* stepped Cu(100) surface with a single Ag adatom at a close-packed step: transition-state theory on RPBE with r²SCAN+rVV10's prefactor (remark: the same calculation in r2SCAN+rVV10 missed its lab check on barriers) rate per path of hopping on the terrace (25 °C) 4.9e+06 s⁻¹, rate per path of hopping on the terrace (100 °C) 6.8e+07 s⁻¹, rate per path of hopping on the terrace (250 °C) 1.4e+09 s⁻¹, rate per path of hopping on the terrace (400 °C) 7.1e+09 s⁻¹